Calculated properties

1. Li2SbNbO6 [R-3], -1% uniaxial strain along [11-20]: DFT-PBE calculated minimum direct energy gap 3.201 eV